Calculated properties

compound, space group, system, method, remark, result
Au₄Ag, "C2/m, no. 12", "(1 1 0)-oriented surface, 6.9 Å thick layer", rMS-RPBEl, -, density of states within about 0.2 eV of the Fermi level 0.284 states/eV per atom
IrRhCoAl3, P4mm, "Pt substituting for Ir, 1 in 4", r2SCAN meta-GGA, -, substitution energy 0.2 eV
Hf₃Ta₃NbC₇, "P1, no. 1", "neutral vacant Ta site (site 3 of 3), supercell of 28 atoms", DFT (PBEsol), doubtful: it relaxed to a cell whose proportions differ from the given one's by over 8%, density of states within about 0.4 eV of the Fermi level 0.242 states/eV per atom
MgYPt2, -, "(110) film, about 7 Å thick, with Al for the outermost Mg", r2SCAN meta-GGA, doubtful, work function 3.7 eV
MgCd2HgS4, I-42m, "Br substituting for S, 1 in 16", HSE06 hybrid DFT, -, theoretical widest gap near the Fermi level 2.021 eV; theoretical gap between filled and empty levels 0.000 eV
CoPt₂Ni, "R-3m, no. 166", -, DFT (PBEsol), without LO-TO splitting, top optical phonon 259 cm-1
ZnIn₈, "I4/mmm, no. 139", "(1 1 0)-oriented surface, 14.0 Å thick layer", DFT (PBEsol), doubtful, density of states within about 0.2 eV of the Fermi level 0.391 states/eV per atom
Y2Ag2Mg2Ga, Cm, -, r2SCAN meta-GGA, -, density of states within about 0.4 eV of the Fermi level 0.584 states/eV per atom; shear modulus (Hill average) 27.83 GPa; Young's modulus (Hill average) 73.20 GPa; energy of mixing from Y2Ag2Ga3 and Y2Ag2Mg3 in the C2/m structure 7.495 meV/atom; Poisson's ratio (Hill average) 0.315; longitudinal speed of sound in a polycrystal 4.316 km/s
ScGaAl, "P-6m2, no. 187", "Zn substituting for Ga, 1 of 12 replaced", r2SCAN+SOC, doubtful: it includes the strain energy of another functional's geometry, substitution energy 0.1 eV
Pr2BiO2, I4/mmm, "(101) surface, 3.8 Å film", DFT (PBEsol), -, surface energy 0.8 J/m2
Ca₂RuSi₂, "C2/m, no. 12", "Ge substituting for Si (3-fold site), 1 of 12 replaced", r2SCAN meta-GGA, -, lattice constant a 10.88 Å; lattice constant b 4.309 Å; lattice constant c 10.32 Å; mean distance from the doped site to its 3 nearest neighbours 2.470 Å; change in volume per atom 0.456 %
Zr₃NbN₃, "Cmcm, no. 63", "(1 1 0)-oriented surface, 12.6 Å thick layer", BEEF-vdW, doubtful: it includes the strain energy of another functional's geometry, surface energy 2.9 J/m2